| formula | symmetry | case | theory | remark | result |
|---|---|---|---|---|---|
| ordered Ge₀.₅Si₀.₅C | P-6m2 | [11-20] axis strained uniaxially by +1% | r²SCAN+D3(BJ) | - | cell parameter along the c axis 6.988 Å; ρ_calc 3.434 g/cm³; mean NN distance 1.819 Å; smallest first-neighbour distance of silicon 1.818 Å; largest Si–ligand distance in the first coordination shell 1.826 Å; ⟨ε_⊥⟩ -0.151 % |
| AlInMgSe₄ | I-4 | +1.5% equibiaxial strain in (110) | r²SCAN | - | cell parameter along the c axis 11.11 Å; ρ_calc 4.082 g/cm³; mean NN distance 2.458 Å; smallest first-neighbour distance of indium 2.606 Å; largest In–ligand distance in the first coordination shell 2.616 Å; ε_zz (z normal to the (110) plane) -1.059 % |
| BeCu2SnTe4 | I-4 | -0.8% uniaxial strain along [100] | r²SCAN | - | cell parameter along the c axis 11.97 Å; ρ_calc 5.883 g/cm³; mean NN distance 2.536 Å; smallest first-neighbour distance of tin 2.794 Å; largest Sn–ligand distance in the first coordination shell 2.794 Å; ⟨ε_⊥⟩ 0.281 % |
| Bi₂CdSi | I-42d | [100] axis strained uniaxially by +2% | r²SCAN | - | cell parameter along the c axis 12.33 Å; ρ_calc 6.856 g/cm³; mean NN distance 2.755 Å; smallest first-neighbour distance of cadmium 2.909 Å; largest Cd–ligand distance in the first coordination shell 2.911 Å; ⟨ε_⊥⟩ -0.734 % |
| H₄Lu₂S₂Sr | I4/mmm | [100] axis strained uniaxially by +1% | HSE06 | - | cell parameter along the c axis 18.79 Å; ρ_calc 6.340 g/cm³; mean NN distance 2.447 Å; smallest first-neighbour distance of strontium 2.402 Å; largest Sr–ligand distance in the first coordination shell 2.416 Å; ⟨ε_⊥⟩ -0.211 % |
| LaPt2As2 | I4/mmm | - | r²SCAN | doubtful: two programs disagree under PBEsol | cell parameter along the c axis 9.583 Å |
| AsCdNTh | R-3m | [11-20] axis strained uniaxially by -0.75% | HSE06 | - | cell parameter along the c axis 33.00 Å; ρ_calc 8.668 g/cm³; mean NN distance 2.446 Å; smallest first-neighbour distance of thorium 2.284 Å; largest Th–ligand distance in the first coordination shell 2.477 Å; ⟨ε_⊥⟩ 0.219 % |
| ILaNa₂O₆ | R-3 | -2% equibiaxial strain in (11-20) | r²SCAN | - | cell parameter along the c axis 13.82 Å; ρ_calc 5.025 g/cm³; mean NN distance 2.009 Å; smallest first-neighbour distance of lanthanum 2.348 Å; largest La–ligand distance in the first coordination shell 2.394 Å; ε_zz (z normal to the (11-20) plane) 1.452 % |